Computed values

Task: estimate the PBEsol+D3 result for Sr4AsBiO (space group I4mm) (remark: doubtful).
Answer: harmonic average of the effective mass of holes over crystal directions 0.248 m_0

Q: What does TASK give for BaBePH (space group P3m1)?
A: The harmonic average of the effective mass of holes over crystal directions is 2.586 m_0.

Q: What does N12 give for Ca3SrTaNbO9 (space group P3m1) (remark: doubtful)?
A: The harmonic average of the effective mass of holes over crystal directions is 2.041 m_0.

Q: What does optPBE-vdW give for LiCdP (space group P6_3mc)?
A: The harmonic average of the effective mass of holes over crystal directions is 0.114 m_0.